The reaction Cr(CO)6 → Cr(CO)5* + CO (neutral ligand's displacement) on α-cristobalite SiO2(101) with 4.9 single silanols per nm² (1.63 nm² cell) was studied in RPBE//r²SCAN+rVV10 (remark: not checked against measurements), where its adsorption energy before reaction (negative if bound) equals 0.29 eV, its ΔE_rxn from the separated reactants to the separated products equals 1.26 eV, its energy of reaction from isolated reactants to isolated products, at the best site identified equals 1.36 eV, its reaction energy excluding product desorption (separated reactants to adsorbed products) equals 1.35 eV and its E_des of the gaseous product equals -0.09 eV. Ni on Y's site in cubic Y2O3 (Ia-3) (on the Y site with 6 O neighbours at a mean 2.28 Å, net spin 1 μB at charge +2 and 0 μB at charge +1, in a metastable form at charge +2) was studied in HSE06 + one-dimensional multiphonon theory (remark: the same atoms are lower as another defect; the host also self-traps holes; such values missed their lab check badly, and real capture can be far faster), where its direct NMP hole capture cross section, 300 K, charge state +1 equals 7.9e-21 cm², its direct NMP hole capture cross section, 150 K, charge state +1 equals 3.2e-23 cm², its direct NMP hole capture cross section, 450 K, charge state +1 equals 1e-19 cm², its hole trapping coefficient at 300 K via direct multiphonon emission, trap charge state +1 prior to capture equals 5.4e-14 cm³/s and its activation energy of the hole capture cross section near 300 K for charge state +1 equals 0.18 eV. Within ωB97X-D3(BJ), the ligand-exchange pathway from TiHCl3 + AlH3 to TiH2Cl2 + AlH2Cl in the gas phase is found to have an entropy of reaction at 298 K and 1 bar of 19.0 J/(mol K) and a ZPE correction to ΔH_rxn of 0.5 kJ/mol. Within G0W0@ωB97X-D3(BJ)//ωB97X-D3(BJ), gaseous SbCl2(NEtMe) (name: dichloro(ethylmethylamido)antimony) (remark: not checked against measurements) is found to have a BE of occupied level 14 (levels counted from the highest, degeneracies grouped) of 18.0 eV, a BE of occupied level 15 (levels counted from the highest, degeneracies grouped) of 20.1 eV, a BE of occupied level 16 (levels counted from the highest, degeneracies grouped) of 22.2 eV, a BE of occupied level 17 (levels counted from the highest, degeneracies grouped) of 24.3 eV, a BE of occupied level 18 (levels counted from the highest, degeneracies grouped) of 24.3 eV and a BE of occupied level 19 (levels counted from the highest, degeneracies grouped) of 25.1 eV.